Within r2SCAN, Ga4Sb2O9 (Pbam, orthorhombic) is found to have a net magnetic moment of 0.00 μB per atom.